InGaZnO4 (R3m) with Ti on 6.25% of the Ga sites (7.7×10²⁰ cm⁻³), crystal with Ga and Zn in separate layers, periodic array of neutral dopants, at the undoped r2SCAN lattice, no spin-orbit coupling
functional: TASK on r²SCAN geometries
remark: not checked against measurements; dopant states pin the Fermi level, so the carrier count is an estimate
mean energy of the lowest Ti d level in the conduction band (above the valence band edge): 3.60 eV
bottom of the lowest Ti d level in the conduction band (above the valence band edge): 3.60 eV
top of the lowest Ti d level in the conduction band (above the valence band edge): 3.60 eV
filling of the lowest Ti d level in the conduction band: 0.0 %
share on Ti of the lowest Ti d level in the conduction band: 85 %

SiH2F2 on Mo(321)
functional: detailed balance with unit sticking on rev-vdW-DF2
remark: this method missed its lab check on binding energies; some starts fell apart, so it may be short-lived
log10 of the desorption rate constant in s⁻¹ (200 °C): -5.1
log10 of the desorption rate constant in s⁻¹ (300 °C): -1.4
log10 of the desorption rate constant in s⁻¹ (400 °C): 1.2

the reaction CCHCHCHC* → CCHCHCC* + H* on Al/Co-terminated CoAl(110)
functional: optB88-vdW//rev-vdW-DF2
remark: the same calculation in rev-vdW-DF2 missed its lab check
activation barrier from the adsorbed reactant: 1.93 eV

otherwise H-passivated Si(001)-2×1 surface, reaction GeCl4(g) → GeCl3* + Cl* (dissociative adsorption; GeCl3 goes to the Si atom and Cl to the Ge atom) at neighbouring atoms of two dimers in one row (bare Si and bare Ge), surface cell area 2.36 nm²
functional: transition-state theory on rev-vdW-DF2//r²SCAN+rVV10
remark: r2SCAN+rVV10 missed its lab check on barriers; a lower path may exist
log10 of the rate constant of crossing the barrier in s⁻¹ (from the adsorbed state, 800 °C): 12.0
log10 of the rate constant of crossing the barrier in s⁻¹ (from the adsorbed state, 1000 °C): 12.1